## Ba4SnI4 [C2/m]
r2SCAN+rVV10 results
NN Ba–Sn separation: 3.33 Å
NN Ba–I separation: 3.51 Å

## MgZrPdAg [F-43m]
r2SCAN results
NN Mg–Ag separation: 2.87 Å
NN Mg–Pd separation: 2.87 Å
NN Zr–Pd separation: 2.87 Å

## In1 O6 Pb2 Ta1 [C2/m]
r2SCAN results
electron DOS mass mde: 0.35 m₀
electron effective density of states (Nc) at 300 K: 5.2e+18 per cm³
energy difference between the first and second conduction bands: 1.30 eV
hole effective mass: 1.4 m₀
valence band DOS mass: 2.3 m₀
effective density of states in the valence band at 300 K: 8.7e+19 per cm³

## Fe1 Ni2 O4 [Fd-3m]
r2SCAN+U results
average QTAIM charge of Ni: 1.40 e
average QTAIM charge of Fe: 1.79 e
average QTAIM charge of O: -1.14 e